According to DFT (LDA), polar orthorhombic (Pca2_1) ZrO<sub>2</sub>, La on 6.25% of cation sites, Ti on 3.12% of cation sites, compensating O vacancies on 1.56% of O sites (fully relaxed, one Zr<sub>29</sub>La<sub>2</sub>TiO<sub>63</sub> SQS, uniform shift-across (SA) switching path through Pbcm, O passing through the cation planes) (remark: not checked against measurements) has an energy barrier to polarisation reversal, ΔE<sub>b</sub> of 117.8 meV per formula unit, an energy difference between the reversed and initial states at fixed dopant positions of 4.6 meV per formula unit and a half of the polarisation reversal 2P_s along the c-axis of 66.5 μC/cm².
According to HSE06 on r2SCAN+rVV10 geometries, Pca2₁ HfO<sub>2</sub> with In on 12.5% and Nb on 12.5% of the cation sites (stress-free, one Hf<sub>24</sub>In<sub>4</sub>Nb<sub>4</sub>O<sub>64</sub> SQS, homogeneous ferroelectric reversal along the tetragonal-mediated path) (remark: not checked against measurements; the tetragonal structure is no minimum here, so the path may pass by others) has an energy barrier to polarisation reversal, ΔE<sub>b</sub> of 57.9 meV per formula unit.
At the DFT-r2SCAN level, wurtzite GaN with Gd on 8.33% of the cation sites ((0001) film at 0% biaxial strain, one quasi-random Ga44Gd4N48 cell, lowest unconstrained path found for polarization reversal in 48 formula units) (remark: not checked against measurements) shows an energy barrier to polarisation reversal, ΔE<sub>b</sub> of 94.2 meV per formula unit.
According to DFT-r2SCAN, polar orthorhombic (Pca21) HfO2 with Al on 3.12% of the cation sites, Sc on 3.12% of the cation sites and compensating vacancies on 1.56% of the O sites (stress-free, one quasi-random Hf30AlScO63 cell, lowest unconstrained path found for polarization reversal in 32 formula units) (remark: not checked against measurements) has an energy barrier to polarisation reversal, ΔE<sub>b</sub> of 61.2 meV per formula unit.
According to HSE06 on r2SCAN+rVV10 geometries, polar orthorhombic (Pca21) Hf0.5Zr0.5O2 ((111) film at 0% biaxial strain, one quasi-random Hf16Zr16O64 cell, lowest unconstrained path found for polarization reversal in 32 formula units) (remark: not checked against measurements) has an energy barrier to polarisation reversal, ΔE<sub>b</sub> of 67.6 meV per formula unit.
According to DFT (LDA), La-substituted wurtzite Ga<sub>0.75</sub>Sc<sub>0.25</sub>N (16.7% cation-site substitution) (σ = 0, Ga<sub>28</sub>Sc<sub>12</sub>La<sub>8</sub>N<sub>48</sub> SQS (one configuration), homogeneous P reversal, wurtzite → h-BN-like → inverted wurtzite) (remark: not checked against measurements) has an energy barrier to polarisation reversal, ΔE<sub>b</sub> of 194.7 meV per formula unit, an energy difference between the reversed and initial states at fixed dopant positions of -8.8 meV per formula unit and a half of the polarisation reversal 2P_s along the c-axis of 106.1 μC/cm².
At the r2SCAN+rVV10 level, polar orthorhombic (Pca21) Hf<sub>0.5</sub>Zr<sub>0.5</sub>O<sub>2</sub> with Sc on 12.5% of the cation sites and compensating vacancies on 3.12% of the O sites (fully relaxed, one Hf<sub>14</sub>Zr<sub>14</sub>Sc<sub>4</sub>O<sub>62</sub> SQS, lowest unconstrained polarization switching pathway found for 32 f.u.) (remark: not checked against measurements) shows an energy barrier to polarisation reversal, ΔE<sub>b</sub> of 21.3 meV per formula unit.
According to r2SCAN+rVV10, polar orthorhombic (Pca21) ZrO<sub>2</sub> with Y on 6.25% of the cation sites and compensating vacancies on 1.56% of the O sites ((001)-oriented film at -1% biaxial strain, single Zr<sub>30</sub>Y<sub>2</sub>O<sub>63</sub> special quasirandom structure, lowest unconstrained polarization-switching path found for 32 formula units) (remark: not checked against measurements) has an energy barrier to polarisation reversal, ΔE<sub>b</sub> of 26.7 meV per formula unit.
According to HSE06 on r2SCAN+rVV10 geometries, In-substituted wurtzite Al<sub>0.83</sub>Sc<sub>0.17</sub>N (12.5% cation-site substitution) (fully relaxed, one Al<sub>34</sub>Sc<sub>8</sub>In<sub>6</sub>N<sub>48</sub> SQS, lowest unconstrained polarization switching pathway found for 48 f.u.) (remark: not checked against measurements) has an energy barrier to polarisation reversal, ΔE<sub>b</sub> of 71.7 meV per formula unit.
According to DFT-r2SCAN, the noncentrosymmetric orthorhombic Pca2₁ polymorph of ZrO<sub>2</sub> ((001) film at -1% in-plane biaxial strain, single-domain switching via the tetragonal structure) (remark: not checked against measurements) has an energy barrier to polarisation reversal, ΔE<sub>b</sub> of 43.8 meV per formula unit and a half of the polarisation reversal 2P_s along the c-axis of 55.5 μC/cm².
According to DFT-PBEsol, In-substituted wurtzite GaN (33.3% cation-site substitution) (fully relaxed, one Ga<sub>32</sub>In<sub>16</sub>N<sub>48</sub> SQS, lowest unconstrained polarization switching pathway found for 48 f.u.) (remark: not checked against measurements) has an energy barrier to polarisation reversal, ΔE<sub>b</sub> of 105.4 meV per formula unit.
According to DFT-r2SCAN, orthorhombic Pca2_1 HfO<sub>2</sub>:Si with Si on 6.25% of cation sites and the dopants put into adjacent cation planes in turn, the planes normal to the polar phase's c axis (homogeneous switching, Pca2_1 → Pbcm → Pca2_1 with O crossing the cation planes, stress-free Hf<sub>30</sub>Si<sub>2</sub>O<sub>64</sub> cell) (remark: not checked against measurements) has an energy barrier to polarisation reversal, ΔE<sub>b</sub> of 219.9 meV per formula unit, an energy difference between the reversed and initial states at fixed dopant positions of 0.1 meV per formula unit and a half of the polarisation reversal 2P_s along the c-axis of 77.7 μC/cm².
At the r2SCAN+rVV10 level, polar orthorhombic (Pca21) HfO2 with Ta on 12.5% of the cation sites and N on 6.25% of the anion sites (stress-free, one quasi-random Hf28Ta4O60N4 cell, uniform polarization reversal with the polar and spacer layers swapping roles) (remark: not checked against measurements) shows an energy barrier to polarisation reversal, ΔE<sub>b</sub> of 93.6 meV per formula unit, an energy difference between the reversed and initial states at fixed dopant positions of 38.6 meV per formula unit and a half of the polarisation reversal 2P_s along the c-axis of 56.5 μC/cm².
According to DFT (LDA), wurtzite GaN with Sc on 25% of the cation sites ((0001) film at -1% biaxial strain, one quasi-random Ga36Sc12N48 cell, lowest unconstrained path found for polarization reversal in 48 formula units) (remark: not checked against measurements) has an energy barrier to polarisation reversal, ΔE<sub>b</sub> of 101.3 meV per formula unit.
According to DFT (LDA), Pca21-phase Hf<sub>0.5</sub>Zr<sub>0.5</sub>O<sub>2</sub> with tin on 6.25% of its cation sites and charge-uncompensated vacancies on 1.56% of its O sites (stress-free, one Hf<sub>15</sub>Zr<sub>15</sub>Sn<sub>2</sub>O<sub>63</sub> SQS, homogeneous ferroelectric reversal along the tetragonal-mediated path) (remark: not checked against measurements) has an energy barrier to polarisation reversal, ΔE<sub>b</sub> of 51.1 meV per formula unit, an energy difference between the reversed and initial states at fixed dopant positions of 29.7 meV per formula unit and a half of the polarisation reversal 2P_s along the c-axis of 51.5 μC/cm².
According to DFT-r2SCAN, Ti-alloyed polar Pca2₁ HfO<sub>2</sub> with Ti on 6.25% of cation sites ((111)-oriented film at -1% biaxial strain, single Hf<sub>30</sub>Ti<sub>2</sub>O<sub>64</sub> special quasirandom structure, lowest unconstrained polarization-switching path found for 32 formula units) (remark: not checked against measurements) has an energy barrier to polarisation reversal, ΔE<sub>b</sub> of 38.4 meV per formula unit.
According to HSE06 on r2SCAN+rVV10 geometries, Pca2₁ HfO<sub>2</sub> with Gd on 6.25% and Ta on 6.25% of the cation sites (fully relaxed, one Hf<sub>28</sub>Gd<sub>2</sub>Ta<sub>2</sub>O<sub>64</sub> SQS, uniform shift-across (SA) switching path through Pbcm, O passing through the cation planes) (remark: not checked against measurements) has an energy barrier to polarisation reversal, ΔE<sub>b</sub> of 187.3 meV per formula unit.
According to DFT-r2SCAN, B-substituted wurtzite Al<sub>0.67</sub>Sc<sub>0.33</sub>N (16.7% cation-site substitution) (biaxially strained (-2%) (0001) film, single Al<sub>24</sub>Sc<sub>16</sub>B<sub>8</sub>N<sub>48</sub> SQS, coherent polarization reversal through the layered hexagonal phase) (remark: not checked against measurements) has an energy barrier to polarisation reversal, ΔE<sub>b</sub> of 295.6 meV per formula unit and an energy difference between the reversed and initial states at fixed dopant positions of 22.1 meV per formula unit.
At the HSE06 on r2SCAN+rVV10 geometries level, polar orthorhombic (Pca21) HfO2 with Zr on 75% of the cation sites, with the dopants filling adjacent cation planes in turn, normal to the polar phase's c axis (stress-free, Zr24Hf8O64 cell, lowest unconstrained path found for polarization reversal in 32 formula units) (remark: not checked against measurements; its saddle is one of uniform reversal) shows an energy barrier to polarisation reversal, ΔE<sub>b</sub> of 50.0 meV per formula unit.
According to DFT (LDA), polar orthorhombic (Pca21) Hf<sub>0.5</sub>Zr<sub>0.5</sub>O<sub>2</sub> with Gd on 6.25% of the cation sites and compensating vacancies on 1.56% of the O sites ((001) film with ε<sub>xx</sub> = ε<sub>yy</sub> = -3% in the film plane, one Hf<sub>15</sub>Zr<sub>15</sub>Gd<sub>2</sub>O<sub>63</sub> SQS supercell, homogeneous reversal, former spacer layers carrying the polarization afterwards and former polar layers acting as spacers) (remark: not checked against measurements) has an energy barrier to polarisation reversal, ΔE<sub>b</sub> of 44.2 meV per formula unit, an energy difference between the reversed and initial states at fixed dopant positions of 28.9 meV per formula unit and a half of the polarisation reversal 2P_s along the c-axis of 58.1 μC/cm².
According to DFT-PBEsol, polar orthorhombic (Pca21) HfO<sub>2</sub> with Er on 6.25% of the cation sites and compensating vacancies on 1.56% of the O sites (fully relaxed, one Hf<sub>30</sub>Er<sub>2</sub>O<sub>63</sub> SQS, uniform shift-across (SA) switching path through Pbcm, O passing through the cation planes) (remark: not checked against measurements) has an energy barrier to polarisation reversal, ΔE<sub>b</sub> of 165.6 meV per formula unit, an energy difference between the reversed and initial states at fixed dopant positions of 2.8 meV per formula unit and a half of the polarisation reversal 2P_s along the c-axis of 67.0 μC/cm².
According to DFT (LDA), wurtzite GaN with Lu on 33.3% of the cation sites (stress-free, one quasi-random Ga32Lu16N48 cell, lowest unconstrained path found for polarization reversal in 48 formula units) (remark: not checked against measurements) has an energy barrier to polarisation reversal, ΔE<sub>b</sub> of 71.8 meV per formula unit.
According to HSE06 on r2SCAN+rVV10 geometries, Lu-substituted wurtzite Ga<sub>0.75</sub>Sc<sub>0.25</sub>N (12.5% cation-site substitution) (fully relaxed, one Ga<sub>30</sub>Sc<sub>12</sub>Lu<sub>6</sub>N<sub>48</sub> SQS, lowest unconstrained polarization switching pathway found for 48 f.u.) (remark: not checked against measurements) has an energy barrier to polarisation reversal, ΔE<sub>b</sub> of 69.0 meV per formula unit.
At the r2SCAN+rVV10 level, polar orthorhombic (Pca21) HfO<sub>2</sub> with Ca on 3.12% of the cation sites and compensating vacancies on 1.56% of the O sites ((001)-oriented film at -3% biaxial strain, single Hf<sub>31</sub>CaO<sub>63</sub> special quasirandom structure, lowest unconstrained polarization-switching path found for 32 formula units) (remark: not checked against measurements; the path passes a structure below both polar states) shows an energy barrier to polarisation reversal, ΔE<sub>b</sub> of 25.9 meV per formula unit.